* product complex of the gas-phase ligand exchange Ir(acac)(cod) + SiH3N(CH3)2 → Ir(N(CH3)2)(cod) + SiH3OC(CH3)(CHC(CH3)(O)), singlet; acac: acetylacetonate, cod: 1,5-cyclooctadiene: ωB97X-D3(BJ) entropy relative to the separated reactants at 298 K and 1 bar -225.1 J/(mol K), additional inter-reactant Ir–Si bond distance 2.38 Å, Mayer bond order of the extra iridium–silicon bond connecting the two reactant fragments 0.48, Ir–H bond length for the shorter additional bond between the two reactants 1.79 Å, Mayer BO (Ir-H, shorter additional reactant–reactant bond) 0.40, iridium–hydrogen interatomic distance (longer additional reactant–reactant bond) 1.80 Å